When MgV64Si31C32 (P-6m2) is calculated with DFT (r2SCAN), the volume is 11 Å³/atom.